Pt(111) [Fm-3m]/TiNiSn(110) [F-43m] stack, lattice match 2
functional: r2SCAN+rVV10
remark: this method failed a lab check: work of separation
work of separation: 4.55 J/m^2

Sr3SiO(100) [Pnma] with a Cu2O(110) [Pn-3m] overlayer
functional: r2SCAN+rVV10 with HSE06 band edges
barrier height for holes going from Cu2O to Sr3SiO: -1.75 eV
barrier height for electrons going from Sr3SiO to Cu2O: -0.477 eV

Si2N2O(010) [Cmc21]/CdTe(100) [F-43m] stack
functional: r2SCAN+rVV10
work of separation: 1.15 J/m^2
shortest nearest-neighbor distance across the interface: 2.26 Å
interface dipole Δ: 0.450 eV

LaAlO3(0001) [R-3c] with a ZnPdF6(01-12) [R-3] overlayer
functional: r2SCAN+rVV10 with HSE06 band edges
barrier height for holes going from ZnPdF6 to LaAlO3: -1.39 eV
barrier height for electrons going from LaAlO3 to ZnPdF6: -2.74 eV

Mn5Ge3(10-12) surface in No. 193
functional: DFT-r2SCAN
work function: 4.33 eV

TiSe2(0001) [P-3m1]/ZrSi2(010) [Cmcm] stack
functional: r2SCAN+rVV10
work of separation: 1.91 J/m^2
shortest nearest-neighbor distance across the interface: 2.65 Å
contact potential difference Φ(TiSe2) − Φ(ZrSi2): 2.15 eV

PtSe2/PtSeS vdW heterojunction
functional: r2SCAN+rVV10 with HSE06 band edges
barrier height for electrons going from PtSeS to PtSe2: 0.365 eV

Pm-3m ScAl3(110) on Ima2 Sr2In2O5(100)
functional: r2SCAN+rVV10
shortest nearest-neighbor distance across the interface: 1.80 Å